First-principles data

compound & symmetry & case & experiment & method & remark & specific surface energy [J m⁻²] \\
\hline
CdCa2Sb2 & Pnma, No. 62 & (010) surface, 4.6 Å film & - & SevenNet-0 (machine-learned potential) & - & 0.56 \\
Al3NiRh2 & P4/mmm, No. 123 & (110) surface, 8.4 Å film & - & SevenNet-l3i5 (machine-learned potential) & - & 1.60 \\
ZnHg2STe2 & I-4m2, No. 119 & (100) surface, 8.7 Å film & - & PBEsol & - & 0.22 \\
Sn2NiMg & Cmmm, No. 65 & (100) surface, 6.9 Å film & - & PBEsol & - & 0.86 \\
Ga4Zn3Mg2 & Fmmm, No. 69 & (110) surface, 4.4 Å film & - & HISS & doubtful: it includes the strain energy of another functional's geometry & 0.69 \\
Al2O3 (aluminum oxide) & P21/c, No. 14 & (010) surface, 6.0 Å film & Al2O3 (phase not stated): mean surface energy 0.9 J/m² & rigid-ion Morse (force field) & - & 1.93 \\
MgSeO4 (magnesium selenate) & I-4, No. 82 & (100) surface, 10.8 Å film & - & MACE-MPA-0 (machine-learned potential) & - & 0.37 \\
Au2Cu3 & R-3m & (0001) surface, 10.7 Å film & Cu0.6Au0.4 (alloy): mean surface energy 0.93 J/m² (1123 K) & PBEsol & - & 1.47 \\
WHfN & P3m1, No. 156 & (11-20) surface, 4.7 Å film & - & r2SCAN & - & 2.36 \\
SrCoSi & P4/nmm & (100) surface, 3.9 Å film & - & HSE06 & doubtful: it includes the strain energy of another functional's geometry & 1.16 \\
Sn4CaSe6 & Cmm2, No. 35 & (010) surface, 8.8 Å film & - & PBEsol & - & 0.25 \\
LaCoGe2 & Cmcm & (001) surface, 8.4 Å film & - & HISS & doubtful: it includes the strain energy of another functional's geometry & 1.34 \\
alpha-lithium azide & - & (010) surface, 9.9 Å film & - & optB86b-vdW & doubtful: it includes the strain energy of another functional's geometry & 0.35 \\
NiScMg & P4/mmm, No. 123 & (110) surface, 6.7 Å film & - & PBEsol & - & 1.26 \\
AuCu3-type In3Yb & - & (111) surface, 7.9 Å film & - & LDA & doubtful: it includes the strain energy of another functional's geometry & 0.84 \\
SrO3 & Aea2 & (100) surface, 11.7 Å film & - & HSE12 & doubtful: it includes the strain energy of another functional's geometry & 0.49 \\